DFT results

a-Si₃N₄ with 4.3 NH₂/nm² and 4.3 NH/nm², reaction N-H* + Hf(MeCp)2Me2 → N-Hf(MeCp)2Me* + CH4 (Hf(MeCp)2Me2 = dimethylbis(methylcyclopentadienyl)hafnium) at a full inhibitor layer of acetylacetone (enol) (bound by Hacac + NH2* → C5H7O2* + NH3; 3.4 per nm²), supercell area 1.16 nm², p_gas = 10 Pa
functional: transition-state theory on HSE06-D3(BJ)//r²SCAN+rVV10
remark: not checked against measurements; from a constrained structure, not a true saddle; its edge-sharing tetrahedra may be unusually reactive; one patch of a glass that a learned potential made; the final products' energy is unknown; the slab has a lower form; with estimated vibrations
log10 of the net rate per site in s⁻¹, ignoring competing reactions (150 °C): -97.0
log10 of the net rate per site in s⁻¹, ignoring competing reactions (250 °C): -79.1
log10 of the net rate per site in s⁻¹, ignoring competing reactions (350 °C): -66.9

amorphous HfO₂ surface with an OH density of 6.7 nm⁻², reaction [C5H7O2]* + HfCp2Cl2 → Cl* + [C5H7O2]Hf(C5H5)2Cl* (HfCp2Cl2 = dichlorobis(cyclopentadienyl)hafnium) at a full inhibitor layer of acetylacetone (enol) (bound by Hacac + OH* → C5H7O2* + H2O; 3.3 per nm²), supercell area 1.19 nm², p_gas = 10 Pa
functional: transition-state theory on HSE06-D3(BJ)//r²SCAN+rVV10
remark: not checked against measurements; from a constrained structure, not a true saddle; one patch of a glass that a learned potential made; the product can fall back, so it assumes a further step that takes 1 s; with estimated vibrations
log10 of the net rate per site in s⁻¹, ignoring competing reactions (150 °C): -18.4
log10 of the net rate per site in s⁻¹, ignoring competing reactions (250 °C): -15.0
log10 of the net rate per site in s⁻¹, ignoring competing reactions (350 °C): -13.7

clean W(110), reaction HfCl4 → HfCl3* + Cl* at a full inhibitor layer of acetylacetone (enol) (bound by Hacac → C5H7O2* + ½ H2; 2.7 per nm²), less one molecule per cell,, supercell area 1.48 nm², p_gas = 10 Pa
functional: transition-state theory on r²SCAN+rVV10
remark: not checked against measurements; the product can fall back, so it assumes a further step that takes 1 s; with estimated vibrations
log10 of the net rate per site in s⁻¹, ignoring competing reactions (150 °C): -0.5
log10 of the net rate per site in s⁻¹, ignoring competing reactions (250 °C): -0.3
log10 of the net rate per site in s⁻¹, ignoring competing reactions (350 °C): -0.2

amorphous SiO₂ surface with an OH density of 4.1 nm⁻², reaction O-H* + HfCl4 → O-HfCl3* + HCl at a full inhibitor layer of trimethoxy(propyl)silane (bound by Si(nPr)(OMe)3 + H* → SiC5H13O2* + CH4O; 2.8 per nm²), supercell area 1.45 nm², p_gas = 10 Pa
functional: transition-state theory on HSE06-D3(BJ)//r²SCAN+rVV10
remark: not checked against measurements; an unconfirmed saddle; one patch of a glass that a learned potential made; the separated products may be too high; the slab has a lower form; with estimated vibrations
log10 of the net rate per site in s⁻¹, ignoring competing reactions (150 °C): -3.6
log10 of the net rate per site in s⁻¹, ignoring competing reactions (250 °C): -3.1
log10 of the net rate per site in s⁻¹, ignoring competing reactions (350 °C): -2.9

clean Ru(0001), reaction Ru(EtCp)(NC4H4) → Ru(EtCp)* + NC4H4* (Ru(EtCp)(NC4H4) = (ethylcyclopentadienyl)(pyrrolyl)ruthenium) at a full inhibitor layer of bis(dimethylamino)dimethylsilane (bound by SiMe2(NMe2)2 → SiC6H17N2* + ½ H2; 1.9 per nm²), supercell area 1.57 nm², p_gas = 10 Pa
functional: transition-state theory on rev-vdW-DF2//r²SCAN+rVV10
remark: not checked against measurements; from a constrained structure, not a true saddle; the inhibitors move aside, over an unknown barrier; the top may be a constrained point on the way into the layer; with estimated vibrations
log10 of the net rate per site in s⁻¹, ignoring competing reactions (150 °C): -13.5
log10 of the net rate per site in s⁻¹, ignoring competing reactions (250 °C): -11.2
log10 of the net rate per site in s⁻¹, ignoring competing reactions (350 °C): -9.8

amorphous Al₂O₃ surface with an OH density of 7.2 nm⁻², reaction O-[C5H15N2Si]* + MoO2Cl2 → O-MoO2Cl* + [C5H15N2Si]Cl at a full inhibitor layer of tris(dimethylamino)(methyl)silane (bound by SiMe(NMe2)3 + H* → SiC5H15N2* + C2H7N; 1.8 per nm²), less one molecule per cell,, supercell area 1.11 nm², p_gas = 10 Pa
functional: transition-state theory on optB88-vdW//r²SCAN+rVV10
remark: not checked against measurements; an unconfirmed saddle; one patch of a glass that a learned potential made; the slab has a lower form; with estimated vibrations
log10 of the net rate per site in s⁻¹, ignoring competing reactions (250 °C): 1.7
log10 of the net rate per site in s⁻¹, ignoring competing reactions (400 °C): 1.7
log10 of the net rate per site in s⁻¹, ignoring competing reactions (550 °C): 1.3

MoO₂Cl₂-reacted AlN(0001) (N-H* → N-MoO₂Cl*, HCl byproduct) with an initial termination of NH₂ on 3/4 and NH₃ on 1/4 of the top Al sites, reaction MoO2Cl* + H2 → MoHOCl(OH)*, supercell area 1.00 nm², p_gas = 10 Pa
functional: transition-state theory on ωB97M-V//r²SCAN+rVV10
remark: not checked against measurements; the polar slab has an unscreened field; the precursor's own reaction is doubtful; the product can fall back, so it assumes a further step that takes 1 s; the reference surface relaxed to a lower form; with estimated vibrations
log10 of the net rate per site in s⁻¹, ignoring competing reactions (150 °C): -20.1
log10 of the net rate per site in s⁻¹, ignoring competing reactions (250 °C): -18.6
log10 of the net rate per site in s⁻¹, ignoring competing reactions (350 °C): -17.6
log10 of the net rate per site in s⁻¹, ignoring competing reactions (450 °C): -16.9

pristine TiN(100), reaction Mo(PhEt)2 → C16H19Mo* + H* (by C-H scission, on the surface's metal atoms; Mo(PhEt)2 = bis(ethylbenzene)molybdenum) at a full inhibitor layer of trimethoxy(propyl)silane (bound by Si(nPr)(OMe)3 → SiC5H13O2* + CH3O*; 1.7 per nm²), less one molecule per cell,, supercell area 1.78 nm², p_gas = 10 Pa
functional: transition-state theory on rev-vdW-DF2//r²SCAN+rVV10
remark: not checked against measurements; an unconfirmed saddle; its electronic state is in doubt; with estimated vibrations
log10 of the net rate per site in s⁻¹, ignoring competing reactions (150 °C): -6.5
log10 of the net rate per site in s⁻¹, ignoring competing reactions (250 °C): -5.6
log10 of the net rate per site in s⁻¹, ignoring competing reactions (350 °C): -5.0